Calculated properties

At the DFT-r2SCAN level, trigonal TiHf3Sb2As2 [No. 156] shows a real permittivity ε′ at 633 nm of 5.2 and an optical dielectric constant (imaginary part, 633 nm) of 17.
At the DFT-r2SCAN level, YNiCu2 [Cmcm] shows a real permittivity ε′ at 633 nm of -2.6 and an optical dielectric constant (imaginary part, 633 nm) of 20.
At the DFT-r2SCAN level, tetragonal Ag4TiHf [No. 123] shows a real permittivity ε′ at 633 nm of 0.22 and an optical dielectric constant (imaginary part, 633 nm) of 20.
At the DFT-r2SCAN level, orthorhombic Nb2P5 [No. 62] shows a real permittivity ε′ at 633 nm of 16 and an optical dielectric constant (imaginary part, 633 nm) of 15.
At the DFT-r2SCAN level, tetragonal Ni4Y2GeSi3 [No. 115] shows a real permittivity ε′ at 633 nm of -2.7 and an optical dielectric constant (imaginary part, 633 nm) of 13.
According to DFT-r2SCAN, hexagonal GaLaCa [No. 194] has a real permittivity ε′ at 633 nm of 1.2 and an optical dielectric constant (imaginary part, 633 nm) of 23.
According to r²SCAN+rVV10, SrCaSb4 [Pm] has a real permittivity ε′ at 633 nm of 12 and an optical dielectric constant (imaginary part, 633 nm) of 22.
According to DFT-r2SCAN, hexagonal Al3Pd2RhZr3 [No. 189] has a real permittivity ε′ at 633 nm of -2.0 and an optical dielectric constant (imaginary part, 633 nm) of 25.
At the r²SCAN+rVV10 level, orthorhombic Ba2SbSe3 [No. 71] shows a real permittivity ε′ at 633 nm of 4.0 and an optical dielectric constant (imaginary part, 633 nm) of 2.4.
At the DFT-r2SCAN level, Ca5Pd2Sb [I4/mcm] shows a real permittivity ε′ at 633 nm of 0.25 and an optical dielectric constant (imaginary part, 633 nm) of 9.9.
At the DFT-r2SCAN level, tetragonal AgCuPd4 [No. 123] shows a real permittivity ε′ at 633 nm of -11 and an optical dielectric constant (imaginary part, 633 nm) of 18.
At the DFT-r2SCAN level, Ba2Au3Bi [Fmmm] shows a real permittivity ε′ at 633 nm of -0.88 and an optical dielectric constant (imaginary part, 633 nm) of 11.
At the DFT-r2SCAN level, orthorhombic Zn3PtY2 [No. 25] shows a real permittivity ε′ at 633 nm of -12 and an optical dielectric constant (imaginary part, 633 nm) of 14.
According to r²SCAN+rVV10, tetragonal Bi2CuBa [No. 129] has a real permittivity ε′ at 633 nm of 2.5 and an optical dielectric constant (imaginary part, 633 nm) of 3.6.
According to DFT-r2SCAN, TiS [Pnma] has a real permittivity ε′ at 633 nm of 0.69 and an optical dielectric constant (imaginary part, 633 nm) of 16.
According to DFT-r2SCAN, orthorhombic AlGa2Zn5 [No. 55] has a real permittivity ε′ at 633 nm of -30 and an optical dielectric constant (imaginary part, 633 nm) of 30.